{"formula": "Ta2Ru5As", "sg": "Pbam", "xc": "DFT (r2SCAN)", "Ta 5d partial density of states at the Fermi level per eV per Ta atom": 0.17, "Ru 4d partial density of states at the Fermi level per eV per Ru atom": 0.42, "As 4s partial density of states at the Fermi level per eV per As atom": 0.019, "As 4p partial density of states at the Fermi level per eV per As atom": 0.061}
{"formula": "Ti4Sb2AsP", "sg": "P-3m1", "xc": "DFT (r2SCAN)", "Ti 3d partial density of states at the Fermi level per eV per Ti atom": 0.66, "Sb 5s partial density of states at the Fermi level per eV per Sb atom": 0.006, "Sb 5p partial density of states at the Fermi level per eV per Sb atom": 0.046, "As 4s partial density of states at the Fermi level per eV per As atom": 0.00, "As 4p partial density of states at the Fermi level per eV per As atom": 0.024, "P 3p partial density of states at the Fermi level per eV per P atom": 0.023}
{"formula": "ErAu2In", "sg": "Fm-3m", "xc": "DFT (r2SCAN)", "Er 5d partial density of states at the Fermi level per eV per Er atom": 0.66, "Au 5d partial density of states at the Fermi level per eV per Au atom": 0.086, "In 5s partial density of states at the Fermi level per eV per In atom": 0.038, "In 5p partial density of states at the Fermi level per eV per In atom": 0.45}
{"formula": "Ba2Au3P", "sg": "Pmm2", "xc": "DFT (r2SCAN)", "Ba 5d partial density of states at the Fermi level per eV per Ba atom": 0.45, "Au 5d partial density of states at the Fermi level per eV per Au atom": 0.049, "P 3p partial density of states at the Fermi level per eV per P atom": 0.28}